First-principles data

Q: What does r2SCAN on r2SCAN+rVV10 geometries give for the reaction Si-O + H2S → Si-SH + H-O of one molecule with one Si-O bond in Si₂₇C₁₈O₄₅H₅₄ model of porous organosilicate glass (SiCOH) with two methyls for every three silicon atoms (at a typical Si–O–Si linkage of 149°, breaking bond 1.61 Å, target Si bonded to 4 O, leaving O to 2 Si) (remark: not checked against measurements; the glass is a bond-switching model)?
A: The encounter complex energy relative to the infinitely separated molecule and glass is -0.20 eV.

Task: estimate the PBE0-D3(BJ) on r2SCAN+rVV10 geometries result for the reaction Si-O + HBr → Si-Br + H-O of one molecule with one Si-O bond in non-crystalline SiOCN with 11 atom % H (represented by Si₄₀O₄₀N₁₈C₁₀H₁₄) (for one representative 1.62 Å Si–O bond, attacked Si coordinated by 3 O and 1 N, leaving O by 2 Si, Si–O–Si angle 120°) (remark: not checked against measurements; the glass is a bond-switching model).
Answer: encounter complex energy relative to the infinitely separated molecule and glass -0.51 eV